{"formula": "LiMgInO3", "sg": "Imm2", "xc": "DFT-PBEsol", "remark": "doubtful", "harmonic average of the effective mass of holes over crystal directions [m_e]": 1.145}
{"formula": "In2Ga2AlAs5", "sg": "I-4m2", "xc": "SCAN+rVV10", "harmonic average of the effective mass of holes over crystal directions [m_e]": 0.097}